First-principles data

| crystal | system | theory | IAO-derived charge on the lanthanum atom [e] | partial charge of the coordinated NO₃ group in the intrinsic atomic orbital basis [e] | average IAO charge per water ligand [e] | partial charge on the hydroxide ligand from intrinsic atomic orbital analysis [e] | IAO partial charge of the most positively charged hydrogen atom [e] |
|---|---|---|---|---|---|---|---|
| aqueous species La(NO₃)(OH)(H₂O)₆⁺ | distorted dodecahedral, singlet, ligand bound by 1 O; ligand, in any protonation state: nitrate | ωB97M-V/SMD//B3LYP-D4 with no outer waters | 1.73 | -0.75 | 0.11 | -0.61 | 0.429 |